Calculated properties

Within r2SCAN, Hf2MnPt (P4/mmm, tetragonal) is found to have a magnetic moment of 0.0 Bohr magnetons per atom.

Zr8Ni3Ag (P4/mmm, tetragonal) was studied in r2SCAN, where its magnetic moment equals 0.0 Bohr magnetons per atom.

Ti6MnAl2 (P-62m, hexagonal) was studied in r2SCAN, where its magnetic moment equals 0.0 Bohr magnetons per atom.

La2Co2In2C (C2/m, monoclinic) was studied in r2SCAN, where its magnetic moment equals 0.0 Bohr magnetons per atom.

Within r²SCAN+rVV10, (NH4)2CuBr4·2H2O (P42/mnm) is found to have a magnetic moment of 0.0 Bohr magnetons per atom.

Rb2U3PuO12 (R-3m, rhombohedral) was studied in r2SCAN, where its magnetic moment equals 0.2 Bohr magnetons per atom.

Within r²SCAN+rVV10, NaCaPuBr6 (P-31c, trigonal) is found to have a magnetic moment of 0.6 Bohr magnetons per atom.

Within r2SCAN, NiAuSe2 (R-3m, rhombohedral) is found to have a magnetic moment of 0.0 Bohr magnetons per atom.